B1-phase AlN with Zn occupying 8.33% and V occupying 4.17% of cation sites, zero pressure, one Al42Zn4V2N48 SQS | r2SCAN+rVV10 (remark: this method missed its lab check) | total energy difference with respect to the wurtzite phase 347.7 meV per formula unit
hydroxylated m-HfO2(-111) with 2.3 terminal and 2.3 bridging OH groups per nm², band of the bend of OH bonded to two Hf (the lower in wavenumber of 2 such; 2 modes per cell) at the reacting site before the step O-H* + SiMe3(NMe2) → O-SiMe3* + HNMe2, A_cell = 1.3 nm² | rev-vdW-DF2 (remark: not checked against measurements) | surface-normal component of the infrared intensity per cell 49 km/mol
SiMe3Cl adsorbed on bare rutile SnO2(110), coverage 0.78 per nm², reacted: split into SiC3H9 (on O) and Cl (on Sn), 1 Si-Cl bond opened | rev-vdW-DF2//r2SCAN+rVV10 (remark: not checked against measurements; depends on the slab's thickness; other products may be lower) | reactive adsorption energy from the gas (negative if exothermic) -2.27 eV
InGaZnO4 with an amorphous structure, Ga atom (bonded to 4 O; 3.25 Å from the defect) at interstitial H (charge -1; as a hydroxyl; nearest metals Ga at 2.6 Å, Zn at 2.6 Å, Zn at 2.7 Å, In at 3.0 Å and Ga at 3.2 Å) | r2SCAN (remark: not checked against measurements; a learned potential made the glass; it may ionize in a larger cell; metals trap two of the electrons, and in HSE06 such forms are almost never as stable as charge +1; includes a lasting rearrangement of the glass; without the cell's charged background, about 0.2 eV higher per unit of positive charge; with the core hole its sign may differ) | Ga 1s binding energy shift in the initial-state approximation, relative to the Ga mean in the pristine film -0.06 eV | initial-state chemical shift of the Ga 1s XPS binding energy from the same atom's defect-free value 0.08 eV
Lu1 Ni4 P2 (P42/mnm), r²SCAN geometry | LAK | ballistic conductance per unit area across the (001) plane 0.521 ×10¹⁵ S/m² | ballistic conductance per unit area across the (100) plane 0.401 ×10¹⁵ S/m² | ballistic conductance per unit area across the (110) plane 0.425 ×10¹⁵ S/m² | ballistic conductance per unit area across the (101) plane 0.505 ×10¹⁵ S/m² | ballistic conductance per unit area across the (111) plane 0.489 ×10¹⁵ S/m²
Rh (Fm-3m), Y on Rh's site at the coherent twin boundary on (111) | r2SCAN (remark: not checked against measurements) | segregation energy at the site closest to the fault plane (negative = bound) -0.060 eV | E_seg at the most stable site near the fault, negative for binding -0.147 eV
adlayer of dmap on Ni/Si-terminated NiSi(111), 1.16 nm² cell, dmap: 1-dimethylamino-2-propoxide | r2SCAN+rVV10//rev-vdW-DF2 (remark: not checked against measurements) | coverage-dependent average formation energy per adsorbate, θ = 0.9 nm⁻², relative to CH4, H2O, NH3 and H2 in the gas phase 2.70 eV | coverage-dependent average formation energy per adsorbate, θ = 1.7 nm⁻², relative to CH4, H2O, NH3 and H2 in the gas phase 2.87 eV | coverage-dependent average formation energy per adsorbate, θ = 2.6 nm⁻², relative to CH4, H2O, NH3 and H2 in the gas phase 3.04 eV | coverage-dependent average formation energy per adsorbate, θ = 3.5 nm⁻², relative to CH4, H2O, NH3 and H2 in the gas phase 3.40 eV | coverage-dependent average formation energy per adsorbate, θ = 4.3 nm⁻², relative to CH4, H2O, NH3 and H2 in the gas phase 3.82 eV
the gas-phase dissociative electron attachment e⁻ + RuCl4 → RuCl3⁻ + Cl | ωB97M-V//ωB97X-D3(BJ) (remark: not checked against measurements; a ground state's spin is unsure) | Eth (thermochemical, 0 K) -1.47 eV
otherwise H-terminated 4H-SiC(000-1) with bilayer steps, reaction C2H2(g) → C2H2* (addition to dangling bonds; one C atom bonds to each site) at two neighbouring atoms of a step's edge (bare Si and bare Si), lateral cell area of 2.62 nm² | HSE06-D3(BJ)//r2SCAN+rVV10 (remark: r2SCAN+rVV10 missed its lab check on barriers; a spin crossing wasn't calculated; a structure isn't fully relaxed; its electronic state is in doubt) | activation barrier relative to an intermediate 0.14 eV | apparent activation energy (TS relative to the separated reactants) -0.18 eV | activation energy for the back reaction 4.16 eV | effective energy barrier (largest climb from any state to any later state on the path) 0.14 eV
Mg in place of one Ta atom 0.8 Å below the Si-terminated TaSi2(10-12) surface | rev-vdW-DF2 | height of Mg relative to the top atomic plane of the clean surface -0.23 Å | displacement Δr of Mg from its nominal lattice site 0.57 Å | nearest-neighbor Mg–Si distance 2.71 Å | nearest-neighbor Mg–Ta distance 3.25 Å | Bader charge on Mg 1.44 e | maximum displacement of the host atoms 0.89 Å
MgO (Fm-3m), Hf on Mg's site, charge +2, no free-carrier scattering | PBEsol (partly with r2SCAN force constants) + T-matrix and Boltzmann transport (remark: the same calculation in r2SCAN missed its lab check on dopants that give free carriers; the defect's scattering is probably a little low) | lattice thermal conductivity (LTC) with 1 × 10^17 defects/cm^3 at T = 300 K 54.2 W m-1 K-1 | κph (T = 300 K, n_def = 1 × 10¹⁸ cm⁻³) 53.8 W m-1 K-1 | lattice thermal conductivity at 300 K for a defect concentration of 1 × 10¹⁹ cm⁻³ 50.6 W m-1 K-1 | phonon thermal conductivity at 300 K and a defect density of 1 × 10²⁰ cm⁻³ 35.5 W m-1 K-1 | κph (T = 300 K, n_def = 1 × 10²¹ cm⁻³) 12.9 W m-1 K-1
perovskite-structured LaAlO3, (001) film coherently strained by -2% in plane, I4/mcm, pseudocubic frame with a ≤ b, monodomain at 0 K and fixed strain | PBEsol (remark: not checked against measurements) | mean static dielectric constant ε0 24.5 | static dielectric constant perpendicular to the film 28.5 | static dielectric constant along a 22.5 | b-axis static k value 22.5 | c-axis static dielectric constant 28.5
OH-terminated amorphous SiO2 (4.1 OH nm⁻²), reaction O-[C5H13O2Si]* + Hf(NMe2)4 → O-Hf(NMe2)3* + [C5H13O2Si]NMe2 (Hf(NMe2)4 = tetrakis(dimethylamido)hafnium) at a full inhibitor layer of trimethoxy(propyl)silane (bound by Si(nPr)(OMe)3 + H* → SiC5H13O2* + CH4O; 2.8 per nm²), slab cell with a surface area of 1.45 nm² | rev-vdW-DF2//r2SCAN+rVV10 (remark: not checked against measurements; one patch of a glass that a learned potential made; the slab has a lower form) | apparent barrier (transition state vs. separated reactants) 2.37 eV | ETS − EIS, with the adsorbed state as initial state (IS) 3.00 eV | final-state energy with products adsorbed, relative to reactants at infinite separation 1.30 eV | overall reaction energy, separated reactants to separated products 0.31 eV
the reaction Ru(PhEt)(chd)* → Ru(PhEt)* + chd* on Ru(0001), PhEt: ethylbenzene, chd: 1,3-cyclohexadiene | optB88-vdW//rev-vdW-DF2 (remark: the same calculation in rev-vdW-DF2 missed its lab check; the path may rise further; only an estimate, as no saddle converged) | activation energy from the adsorbed reactant 1.65 eV | ETS relative to the gas-phase reactant -0.19 eV
near-interface V_N, Si3N4 on the polar faces of Al0.25Ga0.75N, 4.0 Å inside the a-Si3N4 layer, measured from interface 2 with the N-face (000-1) of Al0.25Ga0.75N, site bonded to 3 Si atoms | TASK (remark: one site in one model; a metastable level in HSE06; the defect moves or rebonds away from this site; the same calculation in HSE06 missed its lab check) | ε(0/-1) − E_VBM, Al0.25Ga0.75N 2.29 eV
vacuum-separated ZrO2 (-101) slab containing 8 cation layers and constructed from the monoclinic structure (space group P21/c), 35 Å² surface cell with 1 O chemisorbed on each side of the slab in a peroxide configuration | HSE06 on r2SCAN+rVV10 geometries (remark: not checked against measurements; the k-mesh can miss a band edge) | EA (bulk band edge, higher-vacuum-level surface) 3.78 eV | E_vac − E_CBM(bulk) at the face with the lower vacuum level 2.55 eV
Te-substituted anatase TiO2 (2 Te on Ti sites per 8 formula units), one SQS supercell relaxed to zero stress, P-1 symmetry, parent anatase axes, a ≤ b | PBEsol (remark: not checked against measurements) | lattice constant a 3.779 Å | b lattice parameter 3.868 Å | c-axis length 10.735 Å | V per formula unit 38.82 Å^3 | largest departure of a unit-cell angle from 90° 6.4 deg
L12 ScIr3 (Pm-3m), grain-boundary-free, perfectly rough surfaces (p = 0), orientationally averaged | RPBE + a Boltzmann size-effect model (remark: not checked against measurements; its bulk resistivity comes from a calculation that missed its lab check) | electrical resistivity at T = 295 K for a square cross-section interconnect line with 5 nm width 36.3 micro-ohm cm | electrical resistivity at T = 295 K for a square cross-section interconnect line with 10 nm width 29.5 micro-ohm cm | electrical resistivity at T = 295 K for a square cross-section interconnect line with 20 nm width 26.1 micro-ohm cm | electrical resistivity at T = 295 K for a square cross-section interconnect line with 50 nm width 24.2 micro-ohm cm
gallium mononitride (GaN) (P63mc), boron on a gallium site at an I1-type (0001) stacking fault, q = 0 | r2SCAN (remark: not checked against measurements) | segregation energy at the site closest to the fault plane (negative = bound) -0.012 eV | change in fault energy per 1% of sites, estimated for a dilute random solid solution -0.6 mJ/m²
hexagonal La2O3 (P-3m1), F on O's site, charge 0, spin 1/2, on the O site with 6 La at a mean 2.73 Å, about C3v symmetry, nucleus: La with 7 O at 2.37 to 2.86 Å, with the most spin, mean of 3 alike | HSE06 (remark: hardly checked against measurements for such a metal; this charge is never the stable one; the defect's images may have set the spin's place; the orbital term is left out, and may be large; the isotropic part lacks core polarization) | smallest-magnitude principal value of the HFC tensor A(¹³⁹La) 5.78 MHz | middle eigenvalue of the ¹³⁹La hyperfine interaction tensor (ordered by absolute value) -9.20 MHz | eigenvalue of the ¹³⁹La hyperfine interaction tensor with the largest absolute value -11.4 MHz
InGaZnO4 (space group R3m) with 4% Hf substitution on the Ga sublattice (4.9×10²⁰ cm⁻³), Ga and Zn on separate crystal planes, periodically arranged neutral dopants, cell fixed to the undoped r2SCAN one, spin-orbit interaction omitted | r2SCAN (remark: the same calculation in HSE06 missed its lab check) | computed change in Eg on adding as many electrons to the undoped host in jellium -0.001 eV | upward shift of the absorption onset energy (pristine host, same electron density, uniform neutralising background) 0.795 eV | optical effective mass for the same electron doping modelled by a uniform neutralising background instead of dopants 0.354 mₑ | unscreened ħω_p (undoped host, same electron count, jellium background) 1.38 eV
Σ41 (910)[001] symmetric tilt grain boundary in fcc Al | r2SCAN | smallest distance between two Al atoms 2.61 Å
Al-doped layered hexagonal Ga0.75Sc0.25N (16.7% of cation sites, layers held flat), zero pressure, one Ga28Sc12Al8N48 SQS | PBEsol | a 3.415 Å | unit-cell parameter c 4.489 Å
ZB AlN containing 4.17% lithium and 4.17% vanadium (cation basis), zero pressure, one Al44Li2V2N48 SQS | r2SCAN+rVV10 | average AIM (Bader) charge of Al 2.49 e | average AIM (Bader) charge of V 1.98 e | average AIM (Bader) charge of Li 0.87 e | average AIM (Bader) charge of N -2.40 e
w-AlN:Sc with Sc at 33.3% of cation sites, (0001) film, 0% biaxial strain, one Al32Sc16N48 SQS | LDA (remark: not checked against measurements) | basal-plane static dielectric constant at fixed strain 9.78 | ε∥(0) for E ∥ c at fixed strain 13.77
h-boron nitride, interstitial cobalt | HSE06 | minimum Co–N interatomic distance in charge state +2 2.21 Å | minimum Co–N interatomic distance in charge state +1 2.24 Å | minimum Co–B interatomic distance in charge state 0 2.04 Å | minimum Co–B interatomic distance in charge state -1 1.89 Å
Pca2₁ Hf0.5Zr0.5O2 with 18.8% In on cation sites, compensated by vacancies on 4.69% of O sites, at zero stress, single quasirandom Hf13Zr13In6O61 supercell without domain walls, tensor axes: 1 long axis, 3 along P (P = 0 in fluorite) | r2SCAN (remark: not checked against measurements; the polar phase is strongly distorted; a more distorted form of the stress-free polar phase is lower) | C11 339 GPa | C22 384 GPa | C33 368 GPa | C23 129 GPa | C13 102 GPa | C12 132 GPa
amorphous indium gallium zinc oxide with an atomic ratio of In:Ga:Zn = 1:2:1, O atom (bonded to 2 Ga and 2 Zn; 3.75 Å from the defect) at interstitial H (charge +1; as a hydroxyl; nearest metals Ga at 2.4 Å, Ga at 2.4 Å, Ga at 2.7 Å, Ga at 2.8 Å and Ga at 3.2 Å) | LAK on r2SCAN geometries (remark: such values missed their lab check; a learned potential made the glass; includes a lasting rearrangement of the glass) | nuclear quadrupole coupling constant C_Q of ¹⁷O 3.77 MHz
O vacancy near the interface of Hf0.5Zr0.5O2/SiO2 on Si(001), 1.7 Å into the amorphous SiO2 from interface 3, the second interface of SiO2 with Hf0.5Zr0.5O2, at a site bonded to 2 Si, Fermi level at the VBM of Si, against O2 molecules | HISS (remark: one site in one model; not checked against measurements) | formation energy for a defect charge of +1 6.87 eV | formation energy for a defect charge of 0 6.21 eV
HF-adsorbed fluorinated w-ZnO(10-10) (rearranged, with surface F, 3.0 HF/nm²), A = 1.34 nm² per surface cell | r2SCAN+rVV10 (remark: a rebuilt layer, which a real surface needn't reach) | average net charge from Bader analysis per added F atom coordinated by 3 Zn and located over 0.6 Å lower than at least one of them -0.79 e | average bond distance r(F–Zn) for added F located more than 0.6 Å below the topmost of its 3 bonded Zn 2.057 Å
gas-phase dissociation styrene⁺ → C8H7⁺ (SMILES [CH]=Cc1ccccc1) (rearranged) + H | ωB97M-V//ωB97X-D3(BJ) (remark: not checked against measurements) | energy of dissociation at 0 K 2.73 eV
(101)[010] STGB in rutile TiO2 | r2SCAN (remark: not checked against measurements; may depend on the cell's size; a lower structure may exist) | γGB 0.039 J m-2 | grain-boundary free volume per unit area -0.03 Å